compound  space group  theory  formation energy [eV/atom]
trigonal YAlAs<sub>2</sub>  P3m1  DFT-PBEsol  -0.58
K2SeSO5  P1  DFT (r2SCAN)  -1.50
cubic Cs<sub>2</sub>NaScH<sub>6</sub>  Fm-3m  DFT (r2SCAN)  -0.39
SnPtS2Se2  C2/m  RPA@r²SCAN  -0.46
BaPdGeSi2  I4mm  rSCAN  -0.50
tetragonal BaAg<sub>3</sub>In  I4mm  hybrid DFT (HSE06)  -0.23
cubic PtRhCu<sub>2</sub>  Fm-3m  DFT-PBEsol  0.05
monoclinic CdHgSeTe  Pm  DFT (LDA)  -0.31
tetragonal CuSc<sub>3</sub>As<sub>2</sub>Te<sub>2</sub>  P-4m2  BEEF-vdW  -0.76
trigonal NbTiMo<sub>4</sub>  P3m1  hybrid DFT (HSE06)  -0.07
tetragonal Hf<sub>3</sub>TaRh<sub>2</sub>  P4/mmm  hybrid DFT (HSE06)  -0.67
orthorhombic KLi<sub>2</sub>F<sub>3</sub>  Immm  RPA@r²SCAN  -3.07